HSEsol predicts that α-NaSbS2 (001) (5.7 Å film) has an EA of 3.80 eV.